First-principles data

When the vacancy-Hf pair (V_{O}–Hf_{Si}) in alpha-quartz SiO₂ [No. 154] (net spin 0 μB at charge +2 and 1 μB at charge +1, in a metastable form at charge +2) is calculated with HISS (remark: one charge is never the lowest (negative U); one vibration describes it poorly; such barriers missed their lab check, and real ones can be far lower), the Eb,p (classical, CC diagram, q = +1 before capture) is 0.00 eV.

We ran HISS on P on Hf's site in monoclinic HfO2 [P21/c] (net spin 1 μB at charge 0 and 0 μB at charge -1) (remark: one charge is never the lowest (negative U); such barriers missed their lab check, and real ones can be far lower) and found that its classical barrier for electron capture at charge state 0 (configuration-coordinate diagram) is 0.51 eV and its nonradiative electron capture barrier in the Marcus approximation, charge state 0 before capture is 0.57 eV.

We ran r²SCAN on a native N interstitial in beta-Si₃N₄ (net spin 0 μB at charge +1 and 1 μB at charge 0) (remark: such barriers missed their lab check, and real ones can be far lower) and found that its Eb,p (classical, CC diagram, q = 0 before capture) is 0.03 eV and its Marcus-theory energy barrier to hole capture, initial charge 0 is 0.03 eV.

We ran DD-r2SCAN on the vacancy-Li pair (V_{N}–Li_{Ga}) in GaN (net spin 0 μB at charge +1 and 1 μB at charge 0) (remark: one charge is never the lowest (negative U); from an extrapolated curve; such barriers missed their lab check, and real ones can be far lower) and found that its classical barrier for electron capture at charge state +1 (configuration-coordinate diagram) is 0.28 eV.

We ran r²SCAN on Te on O's site in beta-Ga2O3 [C2/m] (on the O site with 3 Ga neighbours at a mean 1.91 Å, net spin 1 μB at charge +5 and 0 μB at charge +4) (remark: it has rearranged away from the named sites; one charge is never the lowest (negative U); the same atoms are lower as another defect; an unsure charge correction; from an extrapolated curve; such barriers missed their lab check, and real ones can be far lower) and found that its classical barrier for electron capture at charge state +5 (configuration-coordinate diagram) is 0.62 eV.